Calculated properties

* one antimony atom incorporated on the zirconium sublattice of ZrSi2 at 1.1 Å below the silicon-terminated (021) face, axes c < a < b, Sb relaxes off the site: RPBE on rescaled rev-vdW-DF2 geometries (remark: the same calculation in rev-vdW-DF2 missed its lab check on pure metals) formation energy of substitutional Sb at the Zr site relative to SbH3(g) − 3/2 H2(g) and Zr(s) 1.81 eV
* one hafnium atom incorporated on the ruthenium sublattice of RuAl at 4.3 Å below the aluminum-terminated (100) face: r2SCAN+rVV10 on rescaled rev-vdW-DF2 geometries (remark: the same calculation in rev-vdW-DF2 missed its lab check on pure metals) substitutional energy of Hf at the Ru site (μ_Hf and μ_Ru from the pure solids) 0.11 eV
* F_Ni in δ-Ni2Si(100) (Ni-terminated, 3.8 Å below the surface), c > a > b cell setting, F does not stay on the site when relaxed: BEEF-vdW on rescaled rev-vdW-DF2 geometries (remark: the same calculation in rev-vdW-DF2 missed its lab check on pure metals; the clean slab may be magnetic) substitutional defect formation energy E_f (F source: gaseous HF − ½ H2, Ni sink: ferromagnetic solid Ni) 2.81 eV
* one Ru atom filling a single Si vacancy 1.9 Å beneath the Co/Si-terminated (110) facet of CoSi2: r2SCAN+rVV10 on rescaled rev-vdW-DF2 geometries (remark: the same calculation in rev-vdW-DF2 missed its lab check on pure metals) substitutional energy of Ru at the Si site (μ_Ru and μ_Si from the pure solids) 1.02 eV, segregation energy relative to the equivalent site 3.8 Å below the surface (negative if this site is favored) 0.10 eV
* Pt(111) slab with a single Ge-for-Pt substitution at 4.6 Å depth: rev-vdW-DF2 (remark: this method missed its lab check on pure metals) substitutional energy of Ge at the Pt site (μ_Ge and μ_Pt from the pure solids) -0.81 eV
* Cl occupying a single Al vacancy 5.5 Å below the γ-TiAl(110) surface with Al termination, hkl relative to the axes of the 4-atom unit cell: r2SCAN+rVV10 on rescaled rev-vdW-DF2 geometries (remark: the same calculation in rev-vdW-DF2 missed its lab check on pure metals; the slab may have a lower magnetic state) E_f(Cl_Al) vs. HCl(g) − 0.5 H2(g) and solid Al 2.67 eV
* N in place of one Si atom in the top plane of the Si-terminated hexagonal MoSi2(10-11) surface, N relaxes off the site: BEEF-vdW on rescaled rev-vdW-DF2 geometries (remark: the same calculation in rev-vdW-DF2 missed its lab check on pure metals) formation energy of substitutional N at the Si site relative to NH3(g) − 3/2 H2(g) and Si(s) 1.05 eV, segregation energy relative to the equivalent site 4.5 Å below the surface (negative if this site is favored) -2.86 eV
* Cu(110) slab with a single Cl-for-Cu substitution at 2.5 Å depth: r2SCAN+rVV10 on rescaled rev-vdW-DF2 geometries (remark: the same calculation in rev-vdW-DF2 missed its lab check on pure metals) E_f(Cl_Cu) vs. HCl(g) − 0.5 H2(g) and solid Cu 2.34 eV, segregation energy relative to the equivalent site 3.7 Å below the surface (negative if this site is favored) -0.09 eV
* P in place of one Ni atom 0.1 Å below the Ni/Si-terminated NiSi(010) surface, axes b < a < c, P relaxes off the site: rev-vdW-DF2 (remark: this method missed its lab check on pure metals; metastable, as a structure with a displaced host atom lies lower) E_sub (P from PH3(g) − 3/2 H2(g), Ni to FM bulk Ni) -0.04 eV, segregation energy relative to the equivalent site 5.0 Å below the surface (negative if this site is favored) -2.64 eV
* C in place of one Rh atom 1.2 Å below the Rh(110) surface, C relaxes off the site: rev-vdW-DF2 (remark: this method missed its lab check on pure metals) formation energy of substitutional C at the Rh site with respect to CH4(g) − 2 H2(g) and Rh(s) 2.29 eV, segregation energy relative to the equivalent site 5.2 Å below the surface (negative if this site is favored) -1.07 eV
* Ni-site Rh in amorphous Ni60Nb40, average over sites: PBEsol on r2SCAN geometries (remark: not checked against measurements; a learned potential made the glass; only 2 sites gave a value) substitutional defect formation energy (bulk Rh and bulk Ni reservoirs) -0.17 eV
* one C atom filling a single Rh vacancy 0.2 Å beneath the Al/Rh-terminated (110) facet of RhAl, C moves off-site on relaxation: RPBE on rescaled rev-vdW-DF2 geometries (remark: the same calculation in rev-vdW-DF2 missed its lab check on pure metals) formation energy of substitutional C at the Rh site with respect to CH4(g) − 2 H2(g) and Rh(s) 5.53 eV, segregation energy relative to the equivalent site 4.3 Å below the surface (negative if this site is favored) -1.34 eV
* Sb in place of one Si atom 1.5 Å below the Si-terminated IrSi(011) surface, axes b < a < c: rev-vdW-DF2 (remark: this method missed its lab check on pure metals; metastable, as the impurity lies lower away from the site) formation energy of substitutional Sb at the Si site relative to SbH3(g) − 3/2 H2(g) and Si(s) 0.07 eV
* Ta(110) slab with a single Mo-for-Ta substitution at 2.2 Å depth: rev-vdW-DF2 (remark: this method missed its lab check on pure metals) substitutional energy of Mo at the Ta site (μ_Mo and μ_Ta from the pure solids) -0.30 eV, segregation energy relative to the equivalent site 4.6 Å below the surface (negative if this site is favored) 0.08 eV
* one I atom filling a single Ti vacancy 1.1 Å beneath the Si/Ti-terminated (0001) facet of Ti5Si3: RPBE on rescaled rev-vdW-DF2 geometries (remark: the same calculation in rev-vdW-DF2 missed its lab check on pure metals; metastable, as a structure with a displaced host atom lies over 1 eV lower) E_f(I_Ti) vs. HI(g) − 0.5 H2(g) and solid Ti 4.88 eV, segregation energy relative to the equivalent site 3.8 Å below the surface (negative if this site is favored) -1.04 eV
* Hf in place of one Si atom in the top plane of the Ru/Si-terminated CsCl-type RuSi(110) surface: rev-vdW-DF2 (remark: this method missed its lab check on pure metals) substitutional energy of Hf at the Si site (μ_Hf and μ_Si from the pure solids) -0.67 eV, segregation energy relative to the equivalent site 4.2 Å below the surface (negative if this site is favored) -0.21 eV
* Ru(10-10) slab with a single Ta-for-Ru substitution at 4.6 Å depth: RPBE on rescaled rev-vdW-DF2 geometries (remark: the same calculation in rev-vdW-DF2 missed its lab check on pure metals) substitutional energy of Ta at the Ru site (μ_Ta and μ_Ru from the pure solids) -0.75 eV
* Sn substituting for one Al atom at a depth of 4.7 Å in Al-terminated θ-CuAl2(001): rev-vdW-DF2 (remark: this method missed its lab check on pure metals) ΔE_sub for host + α-Sn(s) → Sn-substituted host + Al(s) 0.71 eV
* Ge in place of one Ni atom 5.2 Å below the ferromagnetic Ni(100) surface: rev-vdW-DF2 (remark: this method missed its lab check on pure metals) E_f(Ge_Ni) vs. solid Ge and FM bulk Ni -0.89 eV
* S in place of one Si atom 2.6 Å below the Si-terminated MnP-type RhSi(011) surface, axes b < a < c: r2SCAN+rVV10 on rescaled rev-vdW-DF2 geometries (remark: the same calculation in rev-vdW-DF2 missed its lab check on pure metals) S-for-Si substitutional energy with μ(S) = E(H2S, gas) − E(H2, gas) and μ(Si) = E(solid Si) per atom 1.66 eV
* Ir(100) slab with a single O-for-Ir substitution at 1.8 Å depth, O moves off-site on relaxation: r2SCAN+rVV10 on rescaled rev-vdW-DF2 geometries (remark: the same calculation in rev-vdW-DF2 missed its lab check on pure metals; the real surface reconstructs, unlike this one; metastable, as the impurity lies over 1 eV lower away from the site) O-for-Ir substitutional energy with μ(O) = E(H2O, gas) − E(H2, gas) and μ(Ir) = E(solid Ir) per atom 4.19 eV, segregation energy relative to the equivalent site 3.8 Å below the surface (negative if this site is favored) -0.22 eV
* one zinc atom incorporated on the molybdenum sublattice of Mo3Si at 1.5 Å below the silicon-terminated (110) face, Zn moves off-site on relaxation: RPBE on rescaled rev-vdW-DF2 geometries (remark: the same calculation in rev-vdW-DF2 missed its lab check on pure metals) substitutional energy of Zn at the Mo site (μ_Zn and μ_Mo from the pure solids) 1.00 eV, segregation energy relative to the equivalent site 4.1 Å below the surface (negative if this site is favored) -0.67 eV
* substitutional N on the Si site 4.6 Å below the Si/Ti-terminated C54-TiSi2(131) surface, indexed with a < b < c, N off-site after relaxation: r2SCAN+rVV10 on rescaled rev-vdW-DF2 geometries (remark: the same calculation in rev-vdW-DF2 missed its lab check on pure metals) formation energy of substitutional N at the Si site relative to NH3(g) − 3/2 H2(g) and Si(s) 2.74 eV
* substitutional Cl at the W site 5.1 Å below the Si-terminated (112) surface of tetragonal WSi2, Cl moves off-site on relaxation: r2SCAN+rVV10 on rescaled rev-vdW-DF2 geometries (remark: the same calculation in rev-vdW-DF2 missed its lab check on pure metals) E_f(Cl_W) vs. HCl(g) − 0.5 H2(g) and solid W 6.60 eV